DFT results

Within r2SCAN+rVV10, C₁₀H₁₄CuN₄O₁₂ (P1̄, No. 2) is found to have a conduction-band effective mass at 14° from the a axis of 26 mₑ.
Within r2SCAN+rVV10, CsRbNpCl₆ (P3̄1c, No. 163) is found to have a hull distance of 63 meV/atom, a cohesive energy of the solid of 3.90 eV/atom, a calculated density of 3.50 g/cm3 and an E_form (SOC) of -2.302 eV/atom.